At the LDA on r2SCAN+rVV10 geometries level, a free-standing (101) slab of tetragonal (P42/nmc) HfO2 with 6 cation layers (indexed on a 3.6 × 3.6 × 5.2 Å cell, with 2 H2O taken up on each face, doped with 1 Si for Hf per 45 Å² cell, dopants in the middle layers) (remark: not checked against measurements) shows a solution energy (taking up α-cristobalite and giving off monoclinic HfO2) of 0.594 eV per Si.